Simulation summary

At the LAK on r2SCAN geometries level, an O atom (bonded to 1 Ga and 2 Zn; to 1 Ga and 3 Zn without the defect; 3.10 Å from the defect) at interstitial H (charge +1; as a hydroxyl; nearest metals Zn at 2.5 Å, Zn at 2.5 Å, In at 2.7 Å, Ga at 2.9 Å and Zn at 3.0 Å) in amorphous InGaZnO_x (In/Ga/Zn molar ratio 1/3/6) (remark: such values missed their lab check; a learned potential made the glass; the structure isn't a minimum in HSE06) shows a quadrupole coupling C_Q of ¹⁷O of 3.57 MHz.
According to RPBE//r2SCAN+rVV10, the etch step *WCl + *Cl → WCl2(g) (the W is an adatom, and takes Cl from the terrace) on W(110) with 0.9×10¹⁴ Cl/cm² on its terrace (1.13 nm² cell) (remark: not checked against measurements; the open-shell product is less sure) has a reaction energy (to the separated products) of 5.62 eV and a desorption energy of the gaseous product of 5.57 eV.
According to DFT (r2SCAN), an O atom (neighbours Ga at 1.85 Å (which has 4 O), Zn at 2.05 Å (5 O), In at 2.17 Å (5 O), In at 2.42 Å (5 O)) in amorphous InGaZnO4 (defect-free, quenched sample 6) (remark: not checked against measurements; a learned potential made the glass) has an initial-state O 1s binding-energy shift (relative to its element's mean in the defect-free film) of 0.20 eV.
According to DFT (r2SCAN), sphalerite-structure AlN:B (2.08 at.% of cations) (stress-free, one quasi-random Al47BN48 cell) (remark: not checked against measurements) has an energy relative to the wurtzite phase of 47.4 meV per formula unit.
According to hybrid DFT (HSE06), interstitial H next to interstitial O in hexagonal La2O3 (space group P-3m1) (charge 0, spin 1/2, about Cs symmetry, nucleus: O with 1 H at 1.47 Å and 4 La at 2.30 to 3.02 Å, part of the defect, 2.02 Å from the atom with the most spin) (remark: this charge is never the stable one) has a principal ¹⁷O hyperfine value (smallest in size) of -34.2 MHz, a principal ¹⁷O hyperfine value (middle in size) of -34.3 MHz, a principal ¹⁷O hyperfine value (largest in size) of -248 MHz and a core-polarization part of the isotropic ¹⁷O hyperfine coupling of 61.0 MHz.
According to rev-vdW-DF2, cleavage of bromine from surface-bound SiBrI2, with SiI2 and Br both staying adsorbed, on Mo3Si(110) terminated by silicon (remark: this method missed its lab check) has an activation barrier from the adsorbed reactant of 0.42 eV.
According to PBE0-D3(BJ) on r2SCAN+rVV10 geometries, one Cl2 molecule in fluorinated silicate glass (SiOF) containing 7 at.% F (Si36F8O68 cell) (remark: not checked against measurements; the glass is a bond-switching model) has a barrier to permeation (highest point of the easiest path through the glass, relative to the free gas, median over 5 cells) of 1.03 eV and a barrier to diffusion (highest point of the easiest path through the glass, relative to the lowest site, median over 5 cells) of 1.43 eV.
At the HSE06-D3(BJ)//r2SCAN+rVV10 level, the reaction C4H12NOSi* + H* → C4H13NOSi at a full inhibitor layer of bis(dimethylamino)dimethylsilane (bound by SiMe2(NMe2)2 + H* → SiC4H12N* + C2H7N; 1.7 per nm²) on a-HfO2 with a surface OH coverage of 6.7 per nm² (1.19 nm² cell) (remark: r2SCAN+rVV10 missed its lab check on layers' densities and losses; one patch of a glass that a learned potential made) shows an activation barrier of 1.04 eV, a reaction energy (to the adsorbed products) of 0.99 eV, a reaction energy (to the separated products) of 2.67 eV and a desorption energy of the gaseous product of 1.68 eV.
At the PBEsol ΔSCF on r2SCAN+rVV10 geometries level, a C atom (bonded to H and 2 C) of intact adsorbed hexafluoroacetylacetone (enol) on β-Si3N4(0001) (6.0 NH2/nm², 6.0 NH/nm²) (coverage 0.67 per nm²) (remark: not checked against measurements; at best metastable, as a reacted form is lower) shows a core-level C 1s binding-energy shift (relative to C bonded to H and 2 C in gaseous Hhfac) of -4.01 eV.
According to r2SCAN+rVV10//rev-vdW-DF2, H2O* → OH* + H* on Al/Ir-terminated IrAl(110) (remark: not checked against measurements) has a reaction energy (each species adsorbed separately) of -0.73 eV.
According to r2SCAN+rVV10, the reaction Al(CH3)3(g) → Al(CH3)2* + CH3* (dissociative adsorption; Al(CH3)2 goes to the As atom and CH3 to the In atom) at two bonded surface atoms (bare In and bare As) on clean InAs(110) (1.57 nm² cell) (remark: this method missed its lab check on barriers) has an activation barrier (from the adsorbed state) of 0.55 eV, a transition-state energy (relative to the separated reactants) of -0.70 eV and a reverse barrier of 0.36 eV.
According to hybrid DFT (HSE06), substitutional defect Ge_Sn in an unsupported 1T-SnS2 sheet one monolayer thick (remark: one charge is never the lowest in HSE06 (negative U); such values missed their lab check) has a transition level above valence band (+2/+1) of 0.87 eV, a transition level below conduction band (+2/+1) of 1.65 eV and a transition level relative to the vacuum level (+2/+1) of -6.57 eV.
According to r2SCAN+rVV10//rev-vdW-DF2, the reaction Ru(C2H5)* + H* → Ru* + C2H6* on Ru(10-11) (remark: the same calculation in rev-vdW-DF2 missed its lab check; the saddle is only one stage's, and another may be higher; DFT didn't follow the whole path) has an activation barrier from the separately adsorbed reactants of 1.09 eV.
According to r2SCAN+rVV10, the reaction Ga(CH3)3(g) → Ga(CH3)2* + CH3* (dissociative adsorption; Ga(CH3)2 goes to the As atom and CH3 to the Ga atom) at two top atoms that surface each other across a trough (bare Ga and bare As) on clean GaAs(110) (1.35 nm² cell) (remark: not checked against measurements) has a reaction energy (from the separated reactants to the product) of -1.14 eV.
According to rev-vdW-DF2, an adlayer of CHC on Mo(110) (1.12 nm² cell) has a work function (0.9 per nm²) of 4.76 eV, a mean Bader charge per adsorbate (0.9 per nm²) of -1.32 e, a work function (1.8 per nm²) of 4.68 eV, a mean Bader charge per adsorbate (1.8 per nm²) of -1.33 e, a work function (2.7 per nm²) of 4.58 eV and a mean Bader charge per adsorbate (2.7 per nm²) of -1.32 e.
According to HSE06 on r2SCAN+rVV10 geometries, wurtzite AlN with 16.7% Zn and 16.7% Ti on the cation sublattice (stress-free, one quasi-random Al32Zn8Ti8N48 cell, uniform polarization reversal through the layered hexagonal structure) (remark: not checked against measurements) has a switching barrier of 155.8 meV per formula unit.
At the RPBE//rev-vdW-DF2 level, SiClI adsorbed on Si-terminated ZrSi2(021) (axes c < a < b) (remark: the same calculation in rev-vdW-DF2 missed its lab check) shows a formation energy (against HCl(g), SiH4(g), HI(g) and H2(g)) of -1.73 eV.
According to r2SCAN+rVV10, the removal of one surface atom as Al(g) on initially clean Al(111) after adsorption of 14.5 O atoms per nm² (0.83 nm² cell) (remark: not checked against measurements; an upper bound) has a removal energy (at the easiest site found, with any ligands taken from the surface) of 6.51 eV.
According to r2SCAN+rVV10, the etch step *NH + HCl(g) → Cl (on 1 Al) + *NH-H (HCl splitting its H-Cl bond; once the site has reacted with 1 HCl) on bare AlN(10-10) (0.93 nm² cell) has a change in the cell's outward dipole (with the products adsorbed, from the surface before the step) of -0.20 e Å.
According to hybrid DFT (HSE06), polar orthorhombic (Pca21) Hf0.5Zr0.5O2 with Ta on 3.12% of the cation sites and N on 1.56% of the anion sites (stress-free, one quasi-random Zr16Hf15TaO63N cell) (remark: not checked against measurements) has a Hill bulk modulus of 214 GPa and a Hill shear modulus of 114 GPa.
According to RPBE//rev-vdW-DF2, the reaction SiHCl3* → SiCl3* + H* on Co/Si-terminated CoSi(100) precovered with 7.7 O per nm² (1.17 nm² cell) (remark: the surface itself rearranges; the layer rearranges into a lower form than its reference; an adsorbed state may be short-lived; the layer has a lower arrangement that the search missed; counts from the reactant's rearranged layer; the barrier may be too low, as DFT didn't follow the whole path) has a reverse activation barrier from the separately adsorbed products of 1.80 eV.
According to DFT (r2SCAN), an O atom (bonded to 2 In and 2 Ga; 3.51 Å from the defect) at interstitial H (charge +1; as a hydroxyl; nearest metals In at 2.7 Å, In at 2.7 Å, In at 2.8 Å, In at 3.0 Å and In at 3.1 Å) in amorphous In-Ga-Zn oxide (In:Ga:Zn = 4:1:1) (remark: not checked against measurements; a learned potential made the glass; the structure isn't a minimum in HSE06; includes a lasting rearrangement of the glass; without the cell's charged background, about 0.2 eV higher per unit of positive charge; with the core hole its sign may differ) has an initial-state O 1s binding-energy shift (relative to its element's mean in the defect-free film) of 0.71 eV and an initial-state O 1s binding-energy shift (relative to the same atom without the defect) of 0.29 eV.
According to DFT (PBEsol), wurtzite GaN with 16.7% Zn and 16.7% Ti on the cation sublattice ((0001) film at +2% biaxial strain, one quasi-random Ga32Zn8Ti8N48 cell, single domain) (remark: the same calculation in r2SCAN+rVV10 missed its lab check) has a piezoelectric constant d33,f of a clamped film (along its normal) of 5.35 pm/V.
According to LAK on r2SCAN geometries, B-doped Si (Fd-3m, 7.7×10²⁰ cm⁻³, 1.56 at.% substitutional B) (periodic array of neutral dopants, at the undoped r2SCAN lattice, no spin-orbit coupling) (remark: not checked against measurements) has a Fermi level below the valence band edge (undoped host with as many holes in rigid bands) of 0.254 eV and a density of states at the Fermi level (undoped host with as many holes in rigid bands) of 4.8e+21 per eV per cm³.
At the PBEsol ΔSCF on r2SCAN+rVV10 geometries level, an I atom (bonded to Ni and Al of the surface) of reacted SiI4 (split into Si (on Al and Ni) and 4 × I (on Al and Ni)) on clean (110) surface of NiAl (coverage 1.08 per nm²) (remark: its lab check passed, but had no case like this; other products may be lower) shows a core-level I 3d5/2 binding energy (from the Fermi level, calibrated to one measured line) of 619.34 eV.
At the PBE0-D3(BJ) level, gaseous ReBr4 (remark: a ground state's spin is unsure) shows a dipole moment of 0.00 D, a HOMO energy of -6.70 eV, a calculated HOMO-LUMO gap of 2.89 eV, a zero-point energy of 8.3 kJ/mol, a standard entropy at 298 K of 425 J/(mol K) and a harmonic wavenumber of the strongest infrared band of 263 cm-1.
At the ωB97X-D3(BJ) level, gaseous Fe(CO)3(N2)⁻ (doublet, anion of: tricarbonyl(dinitrogen)iron) shows a highest Hirshfeld spin population on one carbonyl ligand of 0.02 and a Hirshfeld spin population on the dinitrogen ligand of 0.04.
According to r2SCAN+rVV10, an MFM capacitor at V = 0 (film: Pca21 HfO2 (001), both electrodes: VN (111) with N termination) (8 cation planes thick, rock-salt VN strained to fit the film, abrupt single-domain model, polarization counted from cubic fluorite, planes counted from the interface that the polarization points away from) (remark: not checked against measurements; an electrode reconstructed) has a mean cation Bader charge in cation plane 1 of 2.62 e, a mean cation Bader charge in cation plane 2 of 2.65 e, a mean cation Bader charge in cation plane 3 of 2.65 e, a mean cation Bader charge in cation plane 4 of 2.65 e, a mean cation Bader charge in cation plane 5 of 2.66 e and a mean cation Bader charge in cation plane 6 of 2.66 e.
According to B2GP-PLYP-D3(BJ)//ωB97X-D3(BJ), the formation of the CF3CH2⁺/O⁻ ion pair (cation rearranged) in electron collisions with free OCH2CF3 molecules (parent molecule: 2,2,2-trifluoroethoxyl radical) (remark: not checked against measurements) has a thermochemical threshold energy at 0 K of 11.37 eV.
At the HSE06//r2SCAN+rVV10 level, hydroxylated monoclinic ZrO2(-111), with 4.5 bridging OH per nm², after adsorbing 3.0 HF per nm² (1.33 nm² cell) (remark: a rebuilt layer, which a real surface needn't reach) shows a highest occupied level of the slab (relative to vacuum) of -7.82 eV and a lowest unoccupied level of the slab (relative to vacuum) of -2.32 eV.
At the DFT (r2SCAN) level, Li interstitial in a-TiO2 (charge +1, mean over cells) (remark: a learned potential made the glass) shows a Bader charge of Li (at the transition state of migration) of 0.88 e, a net spin moment (at the transition state of migration) of 0 μB, a distance from Li to its nearest atom (at the transition state of migration) of 1.71 Å and a strain energy of the glass (at the transition state of migration) of 0.96 eV.
At the PBEsol ΔSCF on r2SCAN geometries level, the P–vacancy complex (P_{C}–V_{C}) in 4H-SiC (space group P6_3mc, #186) (4H polytype, charge +1, on the C site with 4 Si at 1.89 Å and the C site with 4 Si at 1.88 to 1.90 Å, atom: Si with 2 C at 1.87 Å, 1 P at 2.25 Å and 1 Si at 2.49 Å, 1.7 Å from the defect) (remark: such values missed their lab check; the frozen core may make Si's shifts 10 to 20% too large) shows a core-level Si 2p binding-energy shift (relative to the same site in the perfect crystal) of 0.09 eV and a core-level Si 2p binding-energy shift (relative to the mean over Si's sites in the perfect crystal) of 0.11 eV.